1. HfPd5Cu2 (space group I4/mmm, no. 139), (1 0 0)-oriented surface, 10.0 Å thin film: hybrid DFT (HSE06) workfunction 4.39 eV
2. RuIrCo3 (space group Imm2, no. 44): DFT (r2SCAN) (remark: doubtful: it includes the strain energy of another functional's geometry) ΔHf 0.18 eV atom⁻¹
3. La3NiSi3 (space group Imm2), (010) surface, 4.3 Å film: r2SCAN+rVV10 electronic DOS in a window of about ±0.2 eV centered on the Fermi energy 1.004 states/eV per atom
4. LaRuSbO6 (space group P312, no. 149): DFT (r2SCAN) cell parameter a 5.274 Å, unit-cell edge length c 5.180 Å
5. Nb3Si2 (space group P4/mbm, no. 127): vdW-DF3-opt1 electronic DOS in a window of about ±0.4 eV centered on the Fermi energy 0.599 states/eV per atom
6. 3C-SiC (space group F-43m), W substituting for Si, 1 in 27: MVS theoretical largest Eg near the Fermi energy 1.394 eV, theoretical electronic gap between occupied and empty levels 0.000 eV; vs expt.: undoped SiC (cubic, F-43m): band gap = 2.42 eV
7. NdCo2P2 (space group I4/mmm, no. 139), (1 0 1)-oriented surface, 7.1 Å thin film: DFT-PBEsol surface energy 1.42 J/m^2
8. ZrMo2SiC4 (space group P3m1), (11-20) surface, 8.5 Å film: DFT-PBEsol workfunction 4.08 eV
9. B6P5As (space group Cm, no. 8), Se substituting for P (site 2 of 5), substituted fraction x = 1/10: DFT-PBEsol theoretical largest Eg near the Fermi energy 0.815 eV, theoretical electronic gap between occupied and empty levels 0.000 eV
10. YCuP (space group I41md, no. 109), (1 1 0)-oriented surface, 6.9 Å thin film: r2SCAN+SOC workfunction 3.36 eV
11. Sn2In3AuS8 (space group R3m), neutral Sn vacancy (4-fold site), 28-atom cell, from the pure elements: DFT-PBEsol defect formation enthalpy ΔHf 0.66 eV
12. BaNiZnGe2 (space group F222): DFT-PBEsol cell parameter a 6.062 Å, unit cell dimension b 6.060 Å, unit-cell edge length c 10.68 Å, density ρ 6.887 g/cm³, mean nearest-neighbor separation 2.654 Å, mean interatomic distance between barium and its 16 nearest neighbouring atoms 3.384 Å
13. Ru2Al3 (space group I4/mmm, no. 139), Ge substituting for Ru, substituted fraction x = 1/10: DFT (r2SCAN) ΔE_sub 2.83 eV
14. K3ScH5F (space group P1, no. 1): r2SCAN+rVV10 (remark: doubtful: the cell and its end members may not have kept one structure) formation energy referenced to the C2/m phases of K3ScF6 and K3ScH6 -2.517 meV/atom
15. Pt3Ni5 (space group P4/mmm): MEAM (force field) volume per atom 12.6 Å³ per atom
16. AuAg3 (space group Pnma): r2SCAN+SOC electronic DOS in a window of about ±0.4 eV centered on the Fermi energy 0.243 states/eV per atom
17. Ta2W (space group I4/mmm, no. 139), (0 0 1)-oriented surface, 19.5 Å thin film: DFT (r2SCAN) mean nearest-neighbor separation 2.755 Å, film thickness (nucleus to nucleus) 17.67 Å, shortest interatomic distance 2.695 Å
18. Co5InAl4 (space group P4/mmm), (101) surface, 8.4 Å film: DFT (r2SCAN) workfunction 3.95 eV
19. Ga5As3Sb2 (space group I-4m2, no. 119), (1 0 0)-oriented surface, 8.3 Å thin film: SevenNet-l3i5 (machine-learned potential) surface energy 0.47 J/m^2
20. Ba3Ti2S7 (space group I4/mmm), Te substituting for S (site 3 of 3), 1 in 14: DFT (r2SCAN) average bond length at the dopant site (2 nearest neighbors) 2.682 Å, volume change per atom 3.586 %
21. RbLi2F3 (space group I4/mmm, no. 139): WC (remark: without LO-TO splitting) highest optical phonon frequency at Γ 475 cm^-1
22. Sc6CoAg2 (space group Amm2), Y substituting for Sc (site 2 of 4), 1 in 18: DFT-PBEsol (remark: doubtful: it relaxed to a cell whose proportions differ from the given one's by over 8%) ΔE_sub 0.20 eV
23. Ti3W5 (space group C2/m, no. 12), neutral C in an interstitial position, Ti-rich case, periodic cell with 24 atoms: PET-OMat-S (machine-learned potential) defect formation enthalpy ΔHf -0.87 eV
24. MgZrPd2 (space group P4/mmm), (110) surface, 6.8 Å film: HSEsol workfunction 4.05 eV
25. CdZn2STe2 (space group I-4m2, no. 119), (1 0 0)-oriented surface, 8.4 Å thin film: DFT (r2SCAN) E_vac − E_VBM 5.37 eV
26. Ta8W (space group I4/mmm, no. 139), neutral Ta monovacancy (14-fold site), 27 atoms/cell: optB88-vdW electronic DOS in a window of about ±0.4 eV centered on the Fermi energy 1.218 states/eV per atom
27. Mg2Cd2S3Se (space group Cm, no. 8): DFT (r2SCAN) volume per atom 24.8 Å³ per atom
28. BaPt2Al2 (space group P4/nmm, no. 129), (1 0 0)-oriented surface, 4.4 Å thin film: HSE03+SOC (remark: doubtful: it includes the strain energy of another functional's geometry) surface energy 0.80 J/m^2
29. MgNi5P2 (space group Immm, no. 71): BEEF-vdW (remark: doubtful: it includes the strain energy of another functional's geometry) ΔHf -0.45 eV atom⁻¹
30. FePbO3 (space group R-3, no. 148), 2D form, 2-layer: rev-vdW-DF2 (remark: doubtful) workfunction 3.65 eV
31. YSc2N3 (space group Pmmn, no. 59): r2SCAN+rVV10 theoretical largest Eg near the Fermi energy 0.372 eV, theoretical electronic gap between occupied and empty levels 0.372 eV
32. In3NP2 (space group Cmc21, no. 36), (1 1 0)-oriented surface, 7.7 Å thin film: vdW-DF-C09 theoretical VBM–CBM gap 1.12 eV